Calculated properties

hydroxylated m-HfO₂(1̄11) with terminal and bridging OH coverages of 2.3 and 2.3 nm⁻², surface Hf atom (bonded to 6 O, and to O of the adsorbate; 1.8 Å below the adsorbate-free surface's top heavy atom) beside intact adsorbed EtOH, coverage 0.76 per nm² / HSE06 ΔSCF on r²SCAN+rVV10 geometries (remark: its lab check passed, but had no case like this; less sure for a transition metal in a compound) / XPS chemical shift of Hf 4f7/2 from the substrate component: 0.18 eV